Calculated properties

SnSiGeO₆ in P1, triclinic by MACE-MPA-0 (machine-learned potential) => volume 15 Å³/atom